Crystal & Case & Functional & Remark & Thermodynamically stable charge state for all Fermi levels in the Si$_{0.75}$Ge$_{0.25}$ gap [e] \\
\hline
a Si dangling bond (backed by two Si and one O) with As in place of the Si near the interface of SiO2 on Si0.75Ge0.25(001) strained to Si & 0.8 Å into the Si0.75Ge0.25 from interface 2 & DFT-HSE06 & one site in one model; shallow levels aren't counted & 0.00 \\